Within r2SCAN meta-GGA, W2B3 (Imm2) is found to have an energy of formation of -0.30 eV/atom.
Tl3Sc2USe6 (C2/m) was studied in r2SCAN+rVV10 shifted to the HSE06 gap, where its refractive index at 589 nm (at 24° from a) equals 2.25, its refractive index at 589 nm (at 24° from b) equals 2.35 and its refractive index at 589 nm (nearly perpendicular to the ab plane) equals 2.88.
Within r2SCAN meta-GGA, ZrPSe (Immm) is found to have a resistivity times mean free path along worst axis of 327 ×10⁻¹⁶ Ω m².
Within r2SCAN meta-GGA, Pd7AgGe2 (I4/mmm) is found to have an electrons per atom (filled shells, Pd 4d) of 9.3, a band centre from the Fermi level (filled shells, Pd 4d) of -2.87 eV, an electrons per atom (filled shells, Ag 4d) of 9.8, a band centre from the Fermi level (filled shells, Ag 4d) of -4.16 eV, an electrons per atom (filled shells, Ge 4s) of 1.4 and a band centre from the Fermi level (filled shells, Ge 4s) of -9.53 eV.